Calculated properties

ωB97M-V/SMD//B3LYP-D4 predicts that the aqueous oxidation of the Ge-Si bond of GeH2(SiH3)-SiH3 (a cluster model of SiGe) by HO2⁻ (3 further explicit waters, etchant at 1 mol/L, multistep oxidation) (remark: this method missed its lab check; the change with temperature is unreliable; ωB97M-V's barriers for Ge and SiGe are far above those from measured etch rates) has an overall free-energy barrier ΔG‡ (80 °C, largest climb from the reactants or any earlier minimum) of 53.3 kJ/mol and a log10 of the Eyring rate constant per bond (s⁻¹) at 80 °C and 1 M etchant of 5.0.

rev-vdW-DF2//r²SCAN+rVV10 gives the etch step (*O)2(*S)SiF + H2O(g) → (*O)(*S)SiF(OH) + *OH (H2O breaking the Si-O back bond; S in place of one of the site's O neighbours) on hydroxylated α-cristobalite SiO2(101) with 4.9 single silanols per nm² (1.63 nm² cell) (remark: r2SCAN+rVV10 missed its lab check on barriers) an E(TS) − E(adsorbed state) of 1.78 eV, a transition-state energy relative to the separated reactants of 1.18 eV and a transition-state energy relative to the final state, E_TS − E_FS of 0.78 eV.

RPBE-D3//r²SCAN+rVV10 gives atomic Cl on unsupported 1L MoS2 (coverage 0.72 per nm²) (remark: not checked against measurements) an adsorption energy E_ads (negative = exothermic) of -0.86 eV and an adsorption energy relative to ½ Cl2 of 0.43 eV.

rev-vdW-DF2 predicts that silicon substituting for a single nickel atom 0.7 Å beneath the nickel-terminated (100) surface of delta-Ni2Si (axes b < a < c) (remark: this method missed its lab check on pure metals; reference state: run without spin, though it may be magnetic; reference state: a host atom moved far off its site) has a segregation energy ΔE_seg referenced to a like site 3.8 Å beneath the surface (negative values favour this site) of -0.37 eV.

optB88-vdW//r²SCAN+rVV10 predicts that the reaction Si-H* + Hf(NMe2)4 → Si-Hf(NMe2)3* + HNMe2 (Hf(NMe2)4 = tetrakis(dimethylamido)hafnium) on Si0.5Ge0.5(100)-(2×1), with one H on each dimer atom (1.22 nm² cell) (remark: r2SCAN+rVV10 missed its lab check on barriers; a lower path may exist; one random arrangement of the alloy) has a surface reaction barrier starting from the adsorbed state of 0.56 eV and a transition-state energy relative to the separated reactants of -0.31 eV.

r²SCAN-D4//PBE0-D3(BJ) gives the gas-phase reaction Ga(vinyl)3 → GaH(vinyl)2 + C2H2 (remark: not checked against measurements) a ΔrH(298 K) of 178.3 kJ/mol.

ωB97M-V/SMD//B3LYP-D4 predicts that the second transition state in the aqueous cleavage of the Si-O bond of Si(OSi(OH)3)(OH)2-OSi(OH)3 (a cluster model of SiO2) by OH⁻ (3 further explicit waters, etchant at 1 mol/L, associative path; at this point: Si-O breaks) has a Si–O(leaving group) Wiberg bond index of 0.24, an IAO charge on the central Si atom of 1.89 e and an IAO charge on the leaving O of -1.05 e.

r²SCAN+rVV10 predicts that a free-standing (110) film of 5 cation layers cut from cubic (fluorite, Fm-3m) CeO2 (bare) (remark: not checked against measurements) has a mean cation–O bond length for 3-coordinate O at the surface of 2.31 angstrom and an average net atomic charge (Bader) of surface oxygen with 3 cation neighbors of -1.16 e.

DFT (r2SCAN) predicts that an O atom (bonded to 4 Ga; 3.27 Å from the defect) at an O vacancy (charge +2; the missing O was bonded to 3 Ga; nearest metals Ga at 1.7 Å, Ga at 2.0 Å, Ga at 2.0 Å, Ga at 3.0 Å and Ga at 3.5 Å) in Ga2O3 (amorphous) (remark: such values missed their lab check; a learned potential made the glass; includes a lasting rearrangement of the glass) has a ¹⁷O C_Q of 3.44 MHz and an asymmetry parameter η of the electric field gradient tensor of 0.64.

DFT (LDA) gives anatase-phase TiO2 with 1 Zn substituted for Ti and 2 H inserted interstitially in a cell of 8 formula units (lowest arrangement found, stress-free, space group P1, the ideal anatase cell's axes a ≤ b, single domain at 0 K and fixed strain) (remark: the same calculation in r2SCAN+rVV10 missed its lab check) a lowest principal static dielectric constant of 21.6, a second-largest principal static dielectric constant of 47.0 and a static dielectric constant ε_s (largest principal component) of 48.2.

r²SCAN+rVV10 gives a 3-atom W cluster on bare NiSi(010), in the setting Pnma, whose b is the shortest axis (lowest form found, including any reaction with the surface) (remark: this method missed its lab check; may include a change of the surface itself; it reacts with the surface, and a lower structure may well be missing; the thin slab distorts; the surface is metastable, as it has a lower form) an average adatom–adatom binding energy per atom of the cluster, isolated-adatom reference (positive = attractive) of 0.56 eV, an energy per atom above the bulk-metal reference of 0.96 eV and a per-atom atomization energy of the supported cluster, to free atoms and the bare surface of 7.39 eV.

hybrid DFT (HSE06) predicts that an As dangling bond (backed by one As, one Ga and one In) with added Cl near the interface of Al2O3 on As-terminated In0.5Ga0.5As(001) (0.9 Å into the In0.5Ga0.5As from interface 1, the upper As-terminated (001) face of In0.5Ga0.5As against Al2O3) (remark: one site in one model) has a M_tot (spin) for charge state 0 of 0.00 Bohr magnetons, a closest-neighbor bond length of the Cl atom, to As, charge state 0 of 2.239 angstrom and a q_IAO(Cl), charge state 0 of -0.18 e.